{"compound": "TiV2C2", "space_group": "Immm", "method": "PBEsol", "shear modulus [GPa]": 149, "Young's modulus [GPa]": 364}
{"compound": "Pa2AuAl3", "space_group": "P6_3/mmc", "method": "r²SCAN", "shear modulus [GPa]": 77, "Young's modulus [GPa]": 188}
{"compound": "Sm2Mo3O12", "space_group": "C2/c", "method": "r²SCAN", "shear modulus [GPa]": 17, "Young's modulus [GPa]": 48}
{"compound": "LaRhS3", "space_group": "Pnma", "method": "r²SCAN", "shear modulus [GPa]": 46, "Young's modulus [GPa]": 120}